First-principles data

neutral Ta atom interacting with a neutral Hg atom in vacuum, lowest state found, referenced to the free atoms | scalar-relativistic Hartree-Fock (remark: not checked against measurements; lacks spin-orbit coupling, which matters here) | interaction energy at a separation of 2 Å: 6.497 eV | interaction energy at a separation of 2.2 Å: 3.146 eV | interaction energy at a separation of 2.4 Å: 1.490 eV | interaction energy at a separation of 2.6 Å: 0.720 eV | interaction energy at a separation of 2.8 Å: 0.379 eV